At the HSE06 ΔSCF on r2SCAN+rVV10 geometries level, a surface Hf atom (bonded to 6 O, and to C of the adsorbate; 1.4 Å below the adsorbate-free surface's top heavy atom) beside intact adsorbed AlMe3 on amorphous HfO2 with 6.7 OH per nm² (coverage 0.84 per nm²) (remark: its lab check passed, but had no case like this; one small patch, and a learned potential made the glass; a bond of the surface opens; less sure for a transition metal in a compound) shows a core-level Hf 4f7/2 binding-energy shift (relative to the substrate's own line) of 0.93 eV.